compound, space group, system, method, remark, result
an isolated pair of neutral F and Sb atoms, -, "lowest electronic state found, classical scattering by the repulsive part of the potential, by centre-of-mass energy", scalar-relativistic ωB97M-V, not checked against measurements, momentum-transport cross section for collisions at 100 eV 3.25 Å²; momentum-transport cross section for collisions at 300 eV 1.96 Å²; momentum-transport cross section for collisions at 1000 eV 0.958 Å²; momentum-transport cross section for collisions at 3000 eV 0.445 Å²
clean ruthenium (0001) surface, -, "reaction Ru(chd)(CO)3 → C9H7O3Ru* + H* (by C-H scission; Ru(chd)(CO)3 = tricarbonyl(1,3-cyclohexadiene)ruthenium) at a full inhibitor layer of butanethiol (bound by BuSH → C4H9S* + ½ H2; 5.7 per nm²), less one molecule per cell,, simulation cell cross-section 1.57 nm²", r2SCAN+rVV10, "not checked against measurements; a product has no bond to the surface, and might desorb", E(adsorbed products) − E(separated reactants) 0.49 eV
tetragonal strontium gold germanide (SrAu2Ge2), "I4/mmm, #139", relaxed using the r2SCAN functional, PBEsol + Boltzmann transport with a constant relaxation time, the same calculation in r2SCAN missed its lab check on Hall coefficients for a constant mean free path, "ordinary RH at 295 K (H ∥ a, low-field limit, negative if electron-like) 2.57 ×10⁻¹⁰ m³/C; ordinary part of the weak-field Hall coefficient at 295 K for H//c (RH < 0 if electron-like) -1.55 ×10⁻¹⁰ m³/C; orientationally averaged weak-field ordinary Hall coefficient at 295 K 1.20 ×10⁻¹⁰ m³/C"
amorphous indium gallium zinc oxide with an atomic ratio of In:Ga:Zn = 3:1:1, -, "In atom (bonded to 5 O; to 6 O without the defect; 2.19 Å from the defect) at an O vacancy (charge +2; the missing O was bonded to 3 In; nearest metals In at 2.1 Å, In at 2.2 Å, In at 2.3 Å, In at 3.2 Å and In at 3.3 Å)", LAK on r2SCAN geometries, "such values missed their lab check, which had only other elements; a learned potential made the glass", QCC C_Q for In-115 -248 MHz
Mo(110)-(2×1) with 0.5 ML of O in threefold hollow sites, -, "O atom (bonded to C, and to 2 Mo of the surface; O-C 1.30 Å, O-surface Mo 2.17 to 2.21 Å) of intact adsorbed W(CO)6, coverage 0.89 × 10¹⁴ cm⁻²", r2SCAN on r2SCAN+rVV10 geometries, "at best metastable, as a reacted form is lower", "atoms-in-molecules (AIM) charge on O in the ground state -1.17 e; final-state Bader charge of O, including the core-hole charge -0.78 e; extra electrons in the adsorbate's Bader volumes with the core hole relative to the ground state (overestimate of charge transfer) 0.86"
subsurface H interstitial in Cu(111), -, "5 H* per cell, areal density 9.9 nm⁻², weakest-binding one moved to its minimum-energy site in the first 2.15 Å under the surface, other H* staying adsorbed", r2SCAN+rVV10 on rescaled rev-vdW-DF2 geometries, the same calculation in rev-vdW-DF2 missed its lab check on pure metals, ΔE relative to on-surface H 0.66 eV
"dehydrated amorphous SiO2 with strained, exposed Si sites and 1.4 free OH/nm²", -, "surface O atom (bonded to H and Si, and to Hf of the adsorbate; 0.3 Å below the adsorbate-free surface's top heavy atom) beside intact adsorbed HfBr4, coverage 0.69 × 10¹⁴ cm⁻²", PBEsol ΔSCF on r2SCAN+rVV10 geometries, "its lab check passed, but had no case like this; one small patch, and a learned potential made the glass; the surface is metastable, as it has a lower form; at best metastable, as a reacted form is lower", BE(O 1s) relative to E_vac of the surface prior to adsorption (single-line experimental calibration) 539.46 eV; O 1s binding energy shift relative to the substrate peak 1.28 eV
gaseous SiH(NH2)2, -, name: diamidohydridosilicon, ωB97M-V//ωB97X-D3(BJ), not checked against measurements, vertical IE 7.13 eV; adiabatic ionization energy (AIE) 5.73 eV; EA_vert 0.09 eV; adiabatic electron affinity 0.87 eV; anion VDE 1.73 eV
elementary step SiHF2* + * → SiHF* + F* on NiSi2(111) with Si termination, -, -, harmonic transition-state theory on optB88-vdW//rev-vdW-DF2, the same calculation in rev-vdW-DF2 missed its lab check on barriers, "log10(kf/s⁻¹) at 200 °C 1.9; log10(kf/s⁻¹) at 300 °C 3.6; log10(kf/s⁻¹) at 400 °C 4.9; log10 of the reverse rate coefficient in s⁻¹ per surface site at 300 °C, for unit coverages of the reacting species 4.9"
cubic Al3Sc (scandium trialuminide), "Pm-3m, #221", scandium-site niobium (Nb_Sc), RPBE on r2SCAN geometries, not checked against measurements, heat of solution of niobium (references: bulk Nb and bulk Sc) 0.63 eV
reaction Ti(Cp)* → Ti* + (Cp)* on Si/Ti-terminated C54-TiSi2(131) (axes a < b < c), -, -, rev-vdW-DF2, this method missed its lab check; a much lower path may exist, "intrinsic activation energy of the surface step, from the adsorbed reactant 1.71 eV"
GaN (gallium nitride), -, "vacant gallium site (Va_Ga), spin state with total moment 1 μB for defect charge -2 and 0 μB for defect charge -3", r2SCAN, -, configuration coordinate displacement ΔQ for the -2/-3 transition 1.38 amu^½ Å; maximum atomic displacement between charge states -2 and -3 0.08 Å